Calculated properties

crystal & space group & case & method & remark & result \\
\hline
Pd₃In₇ intermetallic & Im3̄m, #229 & Cd atom occupying an In lattice site (Cd_In) (4-fold site), site fraction 1/28 & PBEsol & doubtful & density of states within about 0.4 eV of the Fermi level 0.251 states/eV per atom \\
HfAlC2 & P4/mmm & neutral Al-on-Hf antisite, 32-atom cell & HSE06 & - & density of states within about 0.4 eV of the Fermi level 0.433 states/eV per atom \\
D022 niobium trialuminide & I4/mmm, #139 & Ru atom occupying a Nb lattice site (Ru_Nb), site fraction 1/9 & MS2 & - & density of states within about 0.4 eV of the Fermi level 0.207 states/eV per atom \\
beta-Mn-type Mo₃Al₂C & - & - & LDA & - & density of states within about 0.4 eV of the Fermi level 0.673 states/eV per atom \\
Y₂CuNi₃Ge₄ (yttrium copper nickel germanide) & P4̄m2, #115 & Pb atom occupying a Ge lattice site (Pb_Ge) (site 2 of 3), site fraction 1/12 & PBEsol & - & density of states within about 0.4 eV of the Fermi level 0.463 states/eV per atom \\
TaRhCo4 & F-43m & - & r2SCAN+rVV10 & - & density of states within about 0.4 eV of the Fermi level 1.024 states/eV per atom; spin polarisation near the Fermi level -59.65 %; largest spin moment on one atom 1.858 μB \\
ZrNb₃C₄ (zirconium niobium carbide) & R3̄m, #166 & - & r²SCAN & - & density of states within about 0.4 eV of the Fermi level 0.322 states/eV per atom \\
Nb6WPt & I4/mmm & neutral Nb vacancy (14-fold site), 32-atom cell & PBEsol & - & density of states within about 0.4 eV of the Fermi level 0.895 states/eV per atom \\
CrZrCN & R3m, #160 & Hf atom occupying a Zr lattice site (Hf_Zr), Hf doping level: 25% & rMGGAC & not the ground state & density of states within about 0.4 eV of the Fermi level 0.210 states/eV per atom; spin polarisation near the Fermi level 55.27 %; net spin moment of the cell 11.19 μB; largest spin moment on one atom 2.818 μB \\
HfZr3Mo2Si4 & Amm2 & - & PBEsol & - & density of states within about 0.4 eV of the Fermi level 0.396 states/eV per atom; shear modulus (Hill average) 116.3 GPa; Young's modulus (Hill average) 286.4 GPa; highest zone-centre vibration of the computed cell 455.0 cm⁻¹; energy of mixing from Hf2MoSi2 and Zr2MoSi2 in the P4/mbm structure 0.219 meV/atom; Poisson's ratio (Hill average) 0.232 \\
SrPt3Si2 & P6/mmm & Sb substituting for Si, 8.33% Sb & r²SCAN & - & density of states within about 0.4 eV of the Fermi level 0.463 states/eV per atom \\
NbCuSe₂ (niobium copper selenide) & P6₃mc, #186 & - & optB88-vdW & - & density of states within about 0.4 eV of the Fermi level 0.108 states/eV per atom \\